DFT results

MACE-MPA-0 (machine-learned potential) predicts that triclinic potassium titanium lead oxide (K₈TiPbO₈) (No. 1) has a bulk elastic modulus of 34 GPa.
DFT-r2SCAN gives a neutral B vacancy (site 4 of 5) in Al3B5N8 (Cm) (32-atom cell) (remark: doubtful: the moment doesn't fit the electron count, so bands are partly filled on this k-mesh) a calculated maximum gap around the Fermi energy of 1.519 eV and a calculated HOMO-LUMO energy gap ΔE_HL of 0.000 eV.
RPBE gives tetragonal ZrSiO₄ (100) (No. 119) (5.6 Å film) (remark: doubtful: it includes the strain energy of another functional's geometry) a specific surface energy of 0.42 J/m2.
HSE06@PBE predicts that orthorhombic ordered Sn₀.₅Ge₀.₅Se (No. 26) has a calculated lowest direct band-gap energy E_dir of 1.392 eV.
DFT-PBE predicts that a Ge_As center (site 2 of 6) in monoclinic gallium aluminum arsenide (GaAl₅As₆) (No. 8) (1 in 18) has a ΔE_sub of 1.69 eV.
DFT-PBE gives a Ga_Pb center in hexagonal tantalum lead sulfide (TaPbS₂) (No. 194) (25% Ga) an electronic density of states near the Fermi level (within about 0.4 eV) of 0.352 states/eV per atom.
WC gives the (100) surface of rutile TiO2 (P42/mnm) (4.6 Å film) (remark: doubtful: it includes the strain energy of another functional's geometry) a specific surface energy of 0.82 J/m2. When TiO2 (rutile, P42/mnm) is measured, the mean surface energy is 2.2 J/m² (surface enthalpy).
optB88-vdW predicts that orthorhombic Mn-Fe-Ni compound MnFeNi₂ (110) (No. 47) (4.2 Å film) (remark: doubtful: it includes the strain energy of another functional's geometry) has a specific surface energy of 2.33 J/m2.
PET-MAD-S 1.6 (machine-learned potential) predicts that the (110) surface of Rb4HCl3 (P4/mmm) (12.9 Å film) has a specific surface energy of 0.13 J/m2.
DFT-PBEsol gives tetragonal GeSc₂S₄ (100) (No. 119) (7.8 Å film) a ⟨d_NN⟩ of 2.465 Å, a separation of the film's two opposite outermost atomic planes of 5.922 Å and a shortest interatomic contact of 2.383 Å.
SevenNet-l3i5 (machine-learned potential) gives trigonal ordered Hg₀.₅Zn₀.₅Se (No. 156) an elastic modulus C44 of 14.05 GPa, a Poisson's ratio (Voigt–Reuss–Hill average) of 0.349, an isotropic aggregate V_P of 3.246 km s⁻¹, a S-wave velocity of the polycrystalline material of 1.561 km s⁻¹ and a Debye temperature from elastic constants of 173.9 K.
DFT-PBE predicts that orthorhombic ordered Ge₀.₂₅Si₀.₇₅ (No. 63) has a cell volume per atom of 21.3 A^3/atom.